K$_{5}$Pa$_{3}$Se$_{8}$ (R-3m) by HSE => theoretical band gap 0.32 eV
Bi$_{3}$TiSbO$_{9}$ (P2$_{1}$) by r²SCAN => mean Bader basin volume (Bi) 17.9 Å³, mean Bader basin volume (Ti) 7.3 Å³, mean Bader basin volume (Sb) 9.1 Å³, mean Bader basin volume (O) 13.0 Å³